Relaxed structures from a DFT study of Si on C's site at the 30° Shockley partial in C (Fd-3m)

They can include metastable forms and reference structures, such as a clean host or a free molecule. Learned potentials proposed many of the starting structures, and made any amorphous part.

The defect in the dipole's cell (C575Si, charge -1, net moment 1 μB), relaxed in r2SCAN:
576
Lattice="13.4648 -12.3769 0.6472 12.7765 12.3769 -0.4994 0 0 10.0687" pbc="T T T"
C 7.861 4.349 -0.157
C 7.861 5.907 -0.172
C 10.814 3.851 -0.057
C 16.619 4.384 -0.077
C 12.258 5.909 -0.053
C 16.61 5.914 -0.087
C 9.332 6.427 -0.107
C 18.055 6.431 -0.13
C 9.348 7.981 -0.087
C 9.402 1.781 -0.024
C 13.773 1.801 0.01
C 10.848 2.309 -0.018
C 15.209 2.323 -0.012
C 15.179 3.861 -0.045
C 12.267 4.367 -0.044
C 13.713 6.422 -0.049
C 13.723 7.961 -0.033
C 10.827 8.486 -0.036
C 15.173 8.471 -0.043
C 10.881 10.031 0.022
C 15.198 10.01 -0.006
C 12.346 10.545 0.042
C 8.116 -0.294 0.133
C 12.395 -0.262 0.083
C 9.507 0.236 0.075
C 8.141 -1.855 0.205
C 16.807 -1.786 0.181
C 18.378 -4.362 0.308
C 6.736 -3.943 0.311
C 6.735 -2.457 0.302
C 5.281 -4.43 0.373
C 19.854 -3.833 0.379
C 19.841 -2.247 0.386
C 3.854 -1.86 0.468
C 21.391 -1.76 0.613
C 3.888 -0.282 0.56
C 2.508 0.25 0.624
C 2.631 1.815 0.742
C 25.892 -0.262 0.77
C 24.478 0.268 0.807
C 4.13 2.316 0.804
C 21.52 -0.208 0.871
C 4.161 3.862 0.864
C 21.67 2.391 0.994
C 21.682 3.913 1.009
C 5.644 4.357 0.977
C 7.123 6.442 1.045
C 20.229 1.912 1.115
C 8.609 3.838 1.14
C 18.784 4.421 1.113
C 18.78 5.936 1.108
C 6.027 -0.438 1.201
C 7.183 1.743 1.155
C 8.639 2.292 1.188
C 17.367 2.352 1.208
C 13.002 3.855 1.224
C 17.346 3.886 1.174
C 10.072 4.363 1.18
C 14.448 4.372 1.214
C 10.065 5.911 1.17
C 14.438 5.909 1.205
C 11.53 6.423 1.201
C 15.885 6.424 1.185
C 11.544 7.967 1.221
C 15.891 7.955 1.195
C 13.007 8.479 1.237
C 14.566 -0.254 1.335
C 18.886 -0.198 1.322
C 11.655 0.251 1.332
C 15.993 0.271 1.309
C 11.592 1.795 1.266
C 15.941 1.816 1.251
C 13.034 2.314 1.257
C 13.047 10.022 1.282
C 14.501 10.537 1.282
C 11.756 -10.54 1.387
C 13.21 -10.027 1.388
C 13.241 -8.484 1.43
C 14.702 -7.974 1.446
C 13.23 -3.86 1.44
C 13.191 -2.318 1.408
C 10.285 -1.817 1.417
C 14.628 -1.799 1.401
C 10.225 -0.273 1.359
C 7.347 0.201 1.351
C 20.216 0.439 1.448
C 10.35 -7.959 1.471
C 10.353 -6.427 1.48
C 14.711 -6.43 1.464
C 11.799 -5.914 1.46
C 16.175 -5.919 1.495
C 11.786 -4.376 1.45
C 16.164 -4.371 1.485
C 8.885 -3.883 1.495
C 17.627 -3.849 1.526
C 8.86 -2.346 1.463
C 17.589 -2.299 1.482
C 6.01 -1.91 1.55
C 19.057 -1.75 1.532
C 19.118 -6.453 1.619
C 7.455 -5.935 1.56
C 7.45 -4.417 1.555
C 20.596 -4.366 1.685
C 4.558 -3.916 1.657
C 4.575 -2.393 1.672
C 22.082 -3.867 1.801
C 4.74 0.212 1.794
C 22.117 -2.318 1.864
C 23.624 -1.819 1.927
C 1.791 -0.271 1.866
C 0.377 0.259 1.902
C 23.748 -0.253 2.043
C 22.361 0.278 2.104
C 4.866 1.764 2.059
C 22.391 1.856 2.197
C 6.386 2.246 2.303
C 6.385 3.821 2.286
C 20.958 4.425 2.291
C 7.858 5.916 2.34
C 19.504 2.454 2.362
C 19.5 3.942 2.354
C 7.86 4.351 2.356
C 16.618 4.389 2.441
C 16.61 5.918 2.431
C 9.33 6.43 2.409
C 18.055 6.437 2.389
C 9.342 7.984 2.429
C 18.118 0.293 2.533
C 9.394 1.779 2.496
C 13.773 1.802 2.527
C 18.092 1.856 2.46
C 10.844 2.307 2.501
C 15.207 2.325 2.505
C 10.812 3.85 2.461
C 15.179 3.864 2.473
C 12.267 4.367 2.473
C 12.258 5.908 2.465
C 13.713 6.422 2.469
C 13.725 7.962 2.484
C 10.82 8.487 2.479
C 15.178 8.474 2.474
C 10.861 10.032 2.531
C 15.212 10.015 2.509
C 13.918 -10.55 2.632
C 12.398 -0.26 2.6
C 16.721 -0.238 2.587
C 9.468 0.238 2.606
C 13.827 0.259 2.58
C 12.334 10.546 2.555
C 11.051 -10.015 2.672
C 15.388 -10.035 2.656
C 11.071 -8.475 2.708
C 15.424 -8.492 2.706
C 12.521 -7.966 2.699
C 12.527 -6.427 2.714
C 13.98 -5.915 2.717
C 9.616 -4.388 2.741
C 13.967 -4.373 2.708
C 11.054 -3.866 2.709
C 15.419 -3.857 2.72
C 11.021 -2.326 2.677
C 15.379 -2.314 2.68
C 8.119 -1.836 2.727
C 12.452 -1.805 2.653
C 16.825 -1.787 2.687
C 8.024 -0.303 2.661
C 16.899 -7.989 2.755
C 8.183 -6.436 2.794
C 16.91 -6.437 2.773
C 9.627 -5.918 2.752
C 18.382 -5.925 2.839
C 18.379 -4.361 2.822
C 6.717 -3.899 2.833
C 6.702 -2.354 2.824
C 5.277 -4.418 2.892
C 19.857 -3.832 2.89
C 19.855 -2.259 2.865
C 3.89 -1.859 2.983
C 21.402 -1.776 3.112
C 3.993 -0.302 3.066
C 2.556 0.246 3.124
C 20.268 0.435 3.193
C 25.879 -0.262 3.29
C 21.589 -0.221 3.32
C 24.464 0.267 3.325
C 2.642 1.81 3.254
C 4.136 2.308 3.317
C 4.164 3.859 3.377
C 20.253 1.909 3.541
C 21.679 2.395 3.49
C 21.686 3.915 3.52
C 5.645 4.355 3.492
C 18.784 4.422 3.634
C 18.78 5.936 3.629
C 7.122 6.442 3.56
C 7.161 1.735 3.681
C 8.632 2.285 3.705
C 17.367 2.352 3.72
C 8.605 3.834 3.655
C 13.002 3.855 3.741
C 17.346 3.886 3.69
C 10.07 4.361 3.696
C 14.448 4.372 3.732
C 10.064 5.911 3.685
C 14.438 5.908 3.723
C 11.529 6.423 3.717
C 15.884 6.423 3.703
C 11.543 7.968 3.735
C 15.889 7.953 3.714
C 18.957 -0.195 3.759
C 11.658 0.251 3.842
C 15.987 0.27 3.826
C 11.593 1.795 3.782
C 15.94 1.816 3.767
C 13.034 2.314 3.774
C 13.007 8.479 3.752
C 13.046 10.023 3.792
C 14.502 10.537 3.793
C 11.752 -10.542 3.905
C 13.208 -10.027 3.906
C 13.239 -8.484 3.947
C 13.191 -2.318 3.922
C 10.287 -1.817 3.929
C 14.628 -1.799 3.913
C 10.232 -0.272 3.867
C 14.563 -0.253 3.852
C 7.271 0.199 3.936
C 10.352 -7.957 3.986
C 14.701 -7.974 3.964
C 10.354 -6.427 3.997
C 14.711 -6.43 3.982
C 11.799 -5.913 3.977
C 16.175 -5.918 4.012
C 11.786 -4.376 3.968
C 16.165 -4.369 4
C 8.886 -3.883 4.007
C 13.23 -3.86 3.957
C 17.629 -3.845 4.037
C 8.862 -2.346 3.975
C 17.594 -2.291 3.984
C 19.074 -1.74 3.996
C 19.118 -6.454 4.134
C 7.456 -5.935 4.069
C 7.451 -4.417 4.063
C 20.594 -4.365 4.202
C 4.554 -3.919 4.18
C 4.565 -2.401 4.209
C 5.985 -1.907 4.161
C 22.079 -3.866 4.321
C 22.112 -2.317 4.382
C 23.614 -1.816 4.444
C 1.799 -0.272 4.371
C 4.66 0.218 4.378
C 0.379 0.259 4.408
C 5.971 -0.435 4.525
C 23.712 -0.25 4.565
C 22.291 0.288 4.613
C 4.844 1.773 4.588
C 22.365 1.85 4.711
C 6.378 2.256 4.823
C 6.382 3.822 4.803
C 20.96 4.417 4.805
C 19.53 2.378 4.863
C 19.515 3.905 4.86
C 7.861 4.347 4.87
C 7.862 5.903 4.851
C 16.61 5.914 4.949
C 9.332 6.427 4.924
C 18.055 6.431 4.907
C 9.347 7.983 4.945
C 18.176 0.319 5.016
C 9.402 1.781 5.01
C 13.773 1.801 5.045
C 18.109 1.846 4.96
C 10.848 2.309 5.017
C 15.209 2.323 5.022
C 10.814 3.851 4.978
C 15.18 3.862 4.99
C 12.267 4.368 4.99
C 16.62 4.384 4.958
C 12.258 5.909 4.982
C 13.712 6.422 4.986
C 13.722 7.961 5.001
C 10.825 8.488 4.993
C 15.172 8.471 4.992
C 10.875 10.033 5.04
C 15.197 10.01 5.028
C 13.919 -10.55 5.145
C 12.395 -0.261 5.118
C 16.744 -0.233 5.08
C 9.507 0.236 5.11
C 13.826 0.258 5.098
C 12.341 10.546 5.065
C 11.039 -10.02 5.188
C 15.39 -10.038 5.17
C 11.066 -8.479 5.225
C 15.425 -8.494 5.221
C 12.519 -7.968 5.216
C 12.526 -6.428 5.231
C 13.98 -5.915 5.234
C 13.968 -4.373 5.225
C 11.053 -3.865 5.227
C 15.42 -3.856 5.234
C 11.02 -2.326 5.194
C 15.374 -2.31 5.187
C 8.142 -1.855 5.24
C 12.453 -1.805 5.171
C 16.811 -1.783 5.186
C 8.116 -0.294 5.168
C 16.899 -7.992 5.27
C 8.181 -6.437 5.31
C 16.91 -6.439 5.289
C 9.626 -5.919 5.269
C 9.614 -4.387 5.259
C 18.376 -4.362 5.336
C 6.736 -3.943 5.346
C 6.735 -2.456 5.338
C 19.83 -2.241 5.342
C 18.38 -5.928 5.355
C 5.281 -4.43 5.409
C 19.847 -3.833 5.402
C 3.854 -1.86 5.503
C 21.387 -1.764 5.632
C 3.887 -0.282 5.595
C 2.507 0.25 5.659
C 25.882 -0.262 5.8
C 24.462 0.269 5.836
C 2.629 1.814 5.777
C 4.129 2.315 5.838
C 21.516 -0.216 5.856
C 4.16 3.86 5.897
C 21.668 2.385 6.016
C 21.681 3.907 6.038
C 5.643 4.353 6.01
C 20.23 0.419 6.149
C 20.241 1.883 6.11
C 18.789 4.406 6.146
C 18.783 5.927 6.143
C 7.132 6.421 6.064
C 6.027 -0.438 6.236
C 7.183 1.743 6.189
C 8.639 2.292 6.221
C 17.377 2.342 6.235
C 8.609 3.839 6.173
C 17.351 3.877 6.205
C 10.072 4.364 6.213
C 14.449 4.371 6.249
C 10.065 5.912 6.203
C 14.439 5.908 6.24
C 11.529 6.424 6.235
C 15.886 6.422 6.22
C 15.891 7.954 6.23
C 18.901 -0.17 6.282
C 16.004 0.271 6.337
C 11.592 1.794 6.301
C 15.948 1.813 6.282
C 13.035 2.313 6.292
C 13.003 3.854 6.259
C 11.543 7.969 6.254
C 13.006 8.48 6.27
C 13.043 10.023 6.313
C 14.498 10.537 6.315
C 11.749 -10.541 6.419
C 13.206 -10.028 6.421
C 13.196 -2.317 6.44
C 14.636 -1.798 6.43
C 18.965 -1.675 6.407
C 10.226 -0.273 6.394
C 14.573 -0.254 6.366
C 7.347 0.201 6.385
C 11.656 0.251 6.367
C 13.239 -8.485 6.464
C 10.349 -7.961 6.503
C 14.701 -7.976 6.48
C 10.352 -6.429 6.514
C 14.711 -6.431 6.498
C 11.799 -5.914 6.494
C 16.174 -5.921 6.529
C 11.787 -4.376 6.485
C 16.165 -4.37 6.517
C 8.886 -3.884 6.53
C 13.232 -3.859 6.474
C 8.86 -2.347 6.498
C 17.561 -2.281 6.474
C 10.286 -1.817 6.452
C 19.116 -6.461 6.65
C 7.456 -5.939 6.594
C 7.45 -4.419 6.59
C 17.626 -3.846 6.551
C 6.01 -1.91 6.585
C 20.605 -4.41 6.71
C 4.558 -3.917 6.692
C 4.574 -2.394 6.707
C 22.091 -3.872 6.84
C 4.739 0.212 6.828
C 22.162 -2.308 6.898
C 23.641 -1.816 6.948
C 1.787 -0.271 6.899
C 0.37 0.258 6.935
C 23.732 -0.248 7.079
C 22.334 0.297 7.136
C 4.865 1.764 7.093
C 22.378 1.853 7.227
C 6.386 2.245 7.338
C 6.385 3.82 7.32
C 20.958 4.414 7.325
C 19.517 2.406 7.397
C 19.508 3.911 7.386
C 7.861 4.349 7.392
C 7.862 5.909 7.376
C 9.332 6.428 7.445
C 18.058 6.43 7.423
C 9.394 1.78 7.53
C 18.106 1.841 7.495
C 10.845 2.307 7.535
C 15.213 2.321 7.538
C 10.812 3.85 7.495
C 15.182 3.86 7.507
C 12.267 4.367 7.507
C 16.623 4.381 7.475
C 12.258 5.909 7.499
C 16.612 5.913 7.465
C 13.713 6.422 7.503
C 9.349 7.983 7.466
C 13.724 7.963 7.518
C 10.824 8.489 7.514
C 15.178 8.473 7.508
C 15.21 10.015 7.543
C 12.402 -0.261 7.634
C 16.739 -0.234 7.616
C 9.468 0.238 7.64
C 13.834 0.258 7.614
C 18.148 0.296 7.564
C 13.777 1.801 7.562
C 10.869 10.034 7.568
C 12.336 10.546 7.59
C 13.914 -10.551 7.666
C 11.043 -10.016 7.706
C 15.385 -10.038 7.69
C 11.068 -8.478 7.742
C 15.421 -8.496 7.74
C 12.519 -7.967 7.733
C 12.527 -6.428 7.748
C 13.969 -4.372 7.743
C 11.055 -3.867 7.743
C 11.023 -2.326 7.711
C 15.384 -2.311 7.714
C 12.457 -1.805 7.687
C 16.826 -1.778 7.716
C 8.025 -0.302 7.695
C 16.894 -7.995 7.788
C 8.182 -6.444 7.828
C 16.904 -6.448 7.807
C 9.626 -5.922 7.786
C 13.981 -5.915 7.752
C 9.616 -4.39 7.776
C 15.423 -3.855 7.754
C 8.119 -1.837 7.761
C 18.367 -5.943 7.872
C 5.278 -4.421 7.926
C 18.371 -4.393 7.858
C 19.862 -3.975 7.929
C 6.717 -3.901 7.867
C 6.702 -2.356 7.858
Si 19.896 -2.195 7.852
C 3.888 -1.86 8.017
C 3.992 -0.302 8.099
C 21.568 -1.714 8.205
C 2.554 0.245 8.158
C 25.875 -0.261 8.326
C 2.641 1.809 8.288
C 21.593 -0.186 8.394
C 24.457 0.268 8.364
C 4.135 2.307 8.351
C 4.163 3.857 8.412
C 21.671 2.386 8.535
C 5.644 4.353 8.528
C 20.257 0.412 8.575
C 20.246 1.88 8.618
C 21.681 3.907 8.557
C 7.131 6.427 8.609
C 7.161 1.736 8.716
C 8.632 2.286 8.741
C 8.605 3.836 8.692
C 17.35 3.877 8.726
C 10.071 4.361 8.731
C 18.788 4.406 8.669
C 10.065 5.91 8.721
C 18.783 5.927 8.662
C 15.885 6.421 8.737
C 15.889 7.952 8.748
C 11.594 1.795 8.815
C 15.947 1.813 8.804
C 13.036 2.313 8.808
C 17.374 2.342 8.76
C 13.003 3.854 8.775
C 14.449 4.371 8.765
C 14.438 5.908 8.756
C 11.53 6.423 8.752
C 11.545 7.968 8.772
C 13.007 8.479 8.787
C 13.046 10.023 8.83
C 14.502 10.537 8.828
C 11.747 -10.541 8.94
C 13.205 -10.027 8.941
C 10.233 -0.272 8.901
C 14.572 -0.254 8.889
C 18.939 -0.184 8.878
C 11.659 0.251 8.876
C 16.001 0.27 8.864
C 13.238 -8.485 8.982
C 10.349 -7.961 9.021
C 14.7 -7.975 8.998
C 10.353 -6.429 9.031
C 14.71 -6.431 9.017
C 11.799 -5.914 9.012
C 16.174 -5.921 9.047
C 11.787 -4.376 9.002
C 16.165 -4.371 9.037
C 8.886 -3.885 9.04
C 13.232 -3.86 8.992
C 8.862 -2.347 9.009
C 13.195 -2.318 8.958
C 10.288 -1.817 8.963
C 14.634 -1.798 8.951
C 7.271 0.2 8.97
C 7.456 -5.94 9.102
C 7.451 -4.42 9.096
C 17.628 -3.85 9.079
C 17.57 -2.288 9.053
C 19.117 -6.46 9.172
C 20.602 -4.396 9.248
C 4.554 -3.92 9.213
C 4.564 -2.401 9.242
C 5.984 -1.907 9.195
C 18.975 -1.699 9.195
C 22.09 -3.866 9.36
C 22.166 -2.302 9.446
C 1.8 -0.272 9.405
C 4.66 0.218 9.412
C 0.381 0.258 9.442
C 23.641 -1.816 9.506
C 5.971 -0.435 9.558
C 23.724 -0.246 9.623
C 4.844 1.773 9.622
C 22.303 0.309 9.681
C 22.369 1.859 9.757
C 6.382 3.823 9.84
C 20.958 4.416 9.844
C 6.378 2.256 9.858
C 19.524 2.377 9.926
C 19.513 3.905 9.909
C 18.104 1.847 10.022
C 16.745 -0.236 10.14
C 13.827 0.258 10.132
C 18.171 0.316 10.104
C 13.919 -10.55 10.18
C 11.041 -10.015 10.228
C 15.39 -10.037 10.204
C 11.02 -2.326 10.228
C 15.372 -2.311 10.24
C 12.453 -1.805 10.205
C 11.067 -8.477 10.261
C 15.425 -8.494 10.255
C 12.519 -7.967 10.251
C 16.899 -7.991 10.305
C 8.18 -6.437 10.346
C 12.526 -6.428 10.266
C 16.91 -6.438 10.324
C 9.625 -5.92 10.303
C 13.98 -5.915 10.269
C 9.614 -4.387 10.293
C 13.967 -4.374 10.261
C 11.053 -3.866 10.261
C 15.419 -3.857 10.273
C 18.381 -5.928 10.392
